With r²SCAN, we obtain for Pd$_2$MgO$_3$ (C2/m, #12) (on the lattice of MgNi2O3) an electronic density of states near the Fermi level (within about 0.4 eV) of 0.390 states/eV per atom and a highest phonon frequency at q = 0 for the cell used in the calculation of 592.4 cm⁻¹.